DFT results

Q: What does PBEsol give for a (100) slab of Ni2Cu5 (space group No. 12) (4.1 Å thick)?
A: The D(E) averaged from about 0.2 eV below to about 0.2 eV above EF is 0.909 states/eV per atom.

Q: What does TPSS give for ordered Sc0.75In0.25N (space group No. 13) (remark: doubtful: it includes the strain energy of another functional's geometry)?
A: The E_f is -1.43 eV atom⁻¹.

Task: estimate the PBEsol result for a (11-20) slab of GaAlO3 (space group No. 161) (9.8 Å thick).
Answer: electron affinity χ 4.84 eV

Q: What does PBEsol give for Ru3Pd (space group No. 221)?
A: The enthalpy of mixing ΔH_mix with respect to pure Fm-3m palladium and Fm-3m ruthenium is 154.7 meV per atom, the isotropic Poisson ratio (VRH) is 0.256, the longitudinal sound velocity vl (polycrystalline) is 6.627 km s⁻¹, the transverse sound velocity vt of the polycrystalline aggregate is 3.793 km s⁻¹ and the Debye characteristic temperature from elastic data is 525.5 K.